DFT results

Q: What does transition-state theory on HSE06-D3(BJ)//r2SCAN+rVV10 give for bis(2,4-dimethylpentadienyl)ruthenium adsorbed on a full inhibitor layer of acetic acid (bound by AcOH + OH* → C2H3O2* + H2O; 3.4 per nm²), less one molecule per cell, on amorphous SiO2 with 4.1 OH per nm² (1.45 nm² cell) (remark: not checked against measurements; one patch of a glass that a learned potential made; the slab has a lower form; with estimated vibrations)?
A: The Arrhenius activation energy of molecular desorption (250 °C) is 0.75 eV, the log10 of the rate constant of molecular desorption in s⁻¹ (150 °C) is 9.9, the log10 of the rate constant of molecular desorption in s⁻¹ (250 °C) is 11.7 and the log10 of the rate constant of molecular desorption in s⁻¹ (350 °C) is 12.8.